First-principles data

amorphous In-Ga-Zn-O (In:Ga:Zn = 2:3:1), O atom (bonded to 2 Ga and 1 Zn; 2.89 Å from the defect) at an O vacancy (charge 0; the missing O was bonded to 2 Ga and 1 Zn; nearest metals Ga at 1.6 Å, Ga at 1.7 Å, Zn at 2.7 Å, Ga at 3.4 Å and Zn at 3.5 Å); DFT (r2SCAN) (remark: not checked against measurements; a learned potential made the glass; with the core hole its sign may differ); initial-state O 1s binding-energy shift (relative to its element's mean in the defect-free film): 0.49 eV; initial-state O 1s binding-energy shift (relative to the same atom without the defect): -0.10 eV
reaction Ru(Me-amd)2(CO)2* → Ru(Me-amd)2(CO)* + CO* on Ru(10-15) precovered with 5.9 CO per nm², 1.69 nm² cell, Me-amd: N,N'-dimethylacetamidinate; harmonic transition-state theory on RPBE//rev-vdW-DF2 (remark: the saddle has no imaginary mode on a rigid slab; may be too fast, as any rise to the separated fragments isn't counted; the reactant is unbound in this method, so this means little); log10 of the forward rate constant in s⁻¹ (200 °C): 8.9; log10 of the forward rate constant in s⁻¹ (300 °C): 9.6; log10 of the forward rate constant in s⁻¹ (400 °C): 10.0
fluorinated α-Al2O3(0001), with 10.2 F per nm², ligand transfer F* + HCOOH → HCOO* + HF, which hands HCOO to a top Al atom (originally bonded to 2 O and 2 F), 1.37 nm² cell; r²SCAN+rVV10 (remark: the starting site has a lower form); zero-point correction to the activation barrier (from the adsorbed state): -0.14 eV; zero-point correction to the transition-state energy (relative to the separated reactants): -0.05 eV; zero-point correction to the adsorption energy before reaction: 0.09 eV; zero-point correction to the reaction energy (from the separated reactants to the separated products): -0.05 eV
Ta (space group Im-3m), Ge on Ta's site next to a vacancy of Ta, in the lowest form on its migration path; DFT (PBEsol) (remark: this method missed its lab check); relaxation volume: -11.3 Å³